Ti4RhIr3 [I4/mmm]
functional: DFT (r2SCAN)
interband part of Im ε(ω) at a photon energy of 0.5 eV: 20
interband part of Im ε(ω) at a photon energy of 0.75 eV: 14
interband part of Im ε(ω) at a photon energy of 1 eV: 16
interband part of Im ε(ω) at a photon energy of 1.25 eV: 18
interband part of Im ε(ω) at a photon energy of 1.5 eV: 22
interband part of Im ε(ω) at a photon energy of 2 eV: 27

ScRh3Ge2 [P63/mmc]
functional: DFT (r2SCAN)
interband part of Im ε(ω) at a photon energy of 3 eV: 17
interband part of Im ε(ω) at a photon energy of 5 eV: 7.9